Sc2Sb2SeTe5 (0 1 0) surface (#8), film thickness 4.0 Å / GGA-PBE (remark: doubtful: it includes the strain energy of another functional's geometry) / specific surface energy: 0.19 J m-2
BaNbMnAs2 (I-4m2), (100) surface, 4.0 Å film / GGA-PBE (remark: doubtful: it includes the strain energy of another functional's geometry) / specific surface energy: 1.01 J m-2
hexagonal Gd2O3 (P-3m1), (0001) surface, 11.7 Å film / rigid-ion Morse (force field) / specific surface energy: 0.55 J m-2
wurtzite AlAs (10-10) surface, film thickness 10.5 Å / r2SCAN+D3(BJ) (remark: doubtful: it includes the strain energy of another functional's geometry) / specific surface energy: 0.89 J m-2
WMoIn2As2 (C2/m), (100) surface, 9.3 Å film / GGA-PBEsol / specific surface energy: 0.53 J m-2
Zr2CN (11-20) surface (#166), film thickness 4.9 Å / r²SCAN (remark: doubtful: it includes the strain energy of another functional's geometry) / specific surface energy: 3.33 J m-2
Zr2Ir (1 0 1) surface (#140), film thickness 10.6 Å / GGA-PBEsol / specific surface energy: 1.99 J m-2
MgZnO2 (P-6m2), (11-20) surface, 7.0 Å film / r²SCAN / specific surface energy: 1.26 J m-2
chalcopyrite CuInS2 (1 1 0) surface (#122), film thickness 9.9 Å / r²SCAN (remark: doubtful: it includes the strain energy of another functional's geometry) / specific surface energy: 0.51 J m-2
CsCl-type FeRh (1 1 0) surface, film thickness 12.6 Å / PET-OMat-S (machine-learned potential) / specific surface energy: 1.92 J m-2
HfSnO4 (0 1 0) surface (#65), film thickness 10.2 Å / DFT-LDA (remark: doubtful: it includes the strain energy of another functional's geometry) / specific surface energy: 1.59 J m-2
rock-salt TiN (0 0 1) surface (#225), film thickness 10.4 Å / GGA-PBE / specific surface energy: 1.30 J m-2
NiS (1 1 0) surface (#225), film thickness 9.9 Å / GGA-PBEsol / specific surface energy: 0.87 J m-2
phenacite-type Ge3N4 (0001) surface, film thickness 7.7 Å / TPSS (remark: doubtful: it includes the strain energy of another functional's geometry) / specific surface energy: 1.99 J m-2
face-centered cubic Li (0 0 1) surface, film thickness 4.3 Å / MEAM (force field) / specific surface energy: 0.40 J m-2
CoNiSi4 (1 0 1) surface (#123), film thickness 6.2 Å / GGA-PBEsol / specific surface energy: 1.50 J m-2